Simulation summary

r²SCAN+rVV10 gives the band of the antisymmetric Hf-O stretch of O bonded to four Hf (mixed with the skeletal bend at Hf bonded to two Cl and three O; skeletal bend at Hf bonded to six O; one mode per cell) at the reacting site before the step (O)2HfCl2* + H2O → (O)2HfCl(OH)* + HCl (earlier: HfCl4 binds at O-H and loses Cl as HCl, then the grafted group loses Cl as HCl to another O-H) on OH-covered monoclinic HfO2(-111) (2.3 terminal OH nm⁻², 2.3 bridging OH nm⁻²) (simulation cell of 1.3 nm²) (remark: less sure, as it couples to atoms that were held) a fraction of the band's vibrational character from the assigned motion of 36 %.
ωB97M(2)//PBE0-D3(BJ) predicts that the gas-phase reaction SiF3(O2CH) → SiHF3 + CO2 (remark: not checked against measurements) has a one-step enthalpy of the transition state relative to the reactants at 298 K of 234.6 kJ/mol.
r²SCAN+rVV10 predicts that In/Ta co-substituted ZrO2 (monoclinic, P21/c) with cation fractions of 12.5% and 12.5%, respectively (fully relaxed, single Zr24In4Ta4O64 SQS) has an average Z*_Born(In) of 3.67 e, an average Z*_Born(Zr) of 5.31 e, an average Z*_Born(Ta) of 6.29 e and an average Z*_Born(O) of -2.61 e.
DFT-HSE06 predicts that Pb on Si's site in alpha-quartz SiO2 in P3221 (in its lowest form at each charge) (remark: the supercell may bias an open shell's anisotropy; not checked against measurements) has a strain derivative of the defect formation energy, dE_f/dε, for biaxial tension in the (001) plane, q = -1, EF at the VBM of -112 meV/%, a strain derivative of the defect formation energy for uniaxial stress along [100] (tensile strain positive), charge state -1, EF at the VBM, minimum over defect orientations of -81 meV/% and a max ∂E_form/∂ε for [100] uniaxial stress, tension positive, maximum taken over orientations, charge state q = -1, εF = VBM of -6 meV/%.
ωB97M-V//ωB97X-D3(BJ) gives the gas-phase dissociation Fe(CO)4(SMe2) → Fe(CO)4 + Me2S (remark: not checked against measurements; the double hybrid and the other functionals disagree; a ground state's spin is unsure) a bond dissociation energy at 0 K of 1.06 eV.
harmonic transition-state theory on rev-vdW-DF2 gives the reaction Zn(C2H5)2F* → Zn(C2H5)F* + C2H5* on W(110) (remark: this method missed its lab check on barriers; an adsorbate has partly split) a log10 of the forward rate constant in s⁻¹ at 200 °C of 12.5, a log10 of the forward rate constant in s⁻¹ at 300 °C of 12.7, a log10 of the forward rate constant in s⁻¹ at 400 °C of 12.8 and a log10 of the backward rate constant in site⁻¹ s⁻¹ at 300 °C and unit coverages of 5.1.
r²SCAN-D4/SMD//B3LYP-D4 gives the aqueous cleavage of the In-O bond of In(OH)2(H2O)-OSn(OH)3 (a cluster model of an oxide of In, Ga, Zn or Sn, such as IGZO or ITO) by acid hydrolysis with H3O⁺ (3 further explicit waters, etchant at 1 mol/L, hydrolysis) (remark: this method missed its lab check; the change with temperature is unreliable; the metal has fewer neighbors than in many solids, so may react far more easily than its film; the metal may hold too few waters; ωB97M-V's barriers on metals are below measured ones; forms with a further bridge, which can be much lower, were left out) a log10 of the per-bond transition state theory rate in s⁻¹ at 80 °C in 1 M etchant of 5.7 and a log10 of the per-bond transition state theory rate in s⁻¹ at 160 °C in 1 M etchant of 6.7.
B3LYP-D4/C-PCM predicts that the second transition state (TS2) in the mechanism by which H3PO4 cleaves the Ge–O bond of GeF3-OGe(OH)3 (a cluster representing GeO2) in water (3 further explicit waters, etchant at 1 mol/L, associative path; at this point: Ge-O forms) has a Ge(central)–O(leaving) bond length of 1.778 Å, an imaginary frequency magnitude of 87 1/cm, an internuclear distance of the nascent Ge–O bond of 3.194 Å and an angle between the forming bond and the leaving-group bond of 72 degrees.
r²SCAN+rVV10 gives a gain peak (mostly the twist of NH2 bonded to two Si; the higher in wavenumber of 2 such) in the infrared difference spectrum (after less before, reacting groups only, field normal to the surface, 20 cm-1 line width) of the step N-MoF5* + N2H4 → N-MoF4(NHNH2)* + HF (earlier: MoF6 binds at N-H and loses F as HF; one surface proton had also moved) on β-Si3N4(0001) with 6.0 NH2 and 6.0 NH per nm² (1.5 nm² cell) (remark: not checked against measurements; the product may have lower forms) a height-matched single-line IR intensity gained per simulation cell of 59 km/mol.
DFT-PBEsol gives Si substituting for Mo at the (211) twin boundary in C11b MoSi2 (one antisite atom per 0.85 nm²) (remark: not checked against measurements; the antisite atom relaxes over 1 Å off that site) a min E_seg vs. substitutional solute in bulk MoSi2 (E_seg < 0: segregation favored) of -2.39 eV.
DFT-HSE06 predicts that Al on Hf's site in a stack of amorphous HfO2 between TiN(001) electrodes (8.8 Å from the electrode's outer plane at interface 2, in the amorphous HfO2, at a site bonded to 6 O, 8.6×10¹³ per cm²) (remark: one site in one model) has a stable charge state for EF at the electrode Fermi level of -1 e, a number of electrons transferred from the defect to the electrode (Bader) of -0.45, a shortest bond length of the Al atom, to O of 1.88 Å and an atoms-in-molecules (AIM) net charge on the aluminum atom of 2.58 e.
transition-state theory with Eckart tunneling on PW6B95-D3(BJ)//ωB97X-D3(BJ) gives the gas-phase oxidative addition IrH(CO)3 + H2O → IrH2(OH)(CO)3 (remark: the same calculation in ωB97M-V missed its lab check on rates; may be far slower at low pressure) a log10 of the bimolecular rate constant in cm³/(molecule·s) at 100 °C (high-pressure limit) of -33.8, a log10 of the bimolecular rate constant in cm³/(molecule·s) at 200 °C (high-pressure limit) of -29.6, a log10 of the bimolecular rate constant in cm³/(molecule·s) at 300 °C (high-pressure limit) of -26.7 and a log10 of the bimolecular rate constant in cm³/(molecule·s) at 400 °C (high-pressure limit) of -24.7.